ZrAgPdAl in I-4m2, No. 119 (on the lattice of ZrRhPdAl) was studied in r2SCAN+SOC, where its calculated VBM–CBM gap equals 0.0 eV.
CmPt<sub>2</sub> in Fd-3m, No. 227 was studied in optPBE-vdW, where its electronic DOS in a window of about ±0.2 eV centered on the Fermi energy equals 0.502 states/eV per atom, its spin polarization near E<sub>F</sub> equals 2.87 % and its highest spin moment of any atom equals 6.710 Bohr magnetons.
PdCuZnAl in F-43m, No. 216 was studied in PET-OMat-S (machine-learned potential), where its Hill shear modulus equals 34.46 GPa, its Young's modulus (Voigt–Reuss–Hill average) equals 95.09 GPa, its C<sub>11</sub> equals 144.4 GPa, its C<sub>12</sub> equals 125.6 GPa, its C<sub>44</sub> equals 75.59 GPa and its Poisson's ratio from the Hill-averaged bulk and shear moduli equals 0.380.
HfZrS<sub>3</sub>Te in P3m1, No. 156 was studied in optB86b-vdW, where its volume per atom equals 24 Å³ per atom.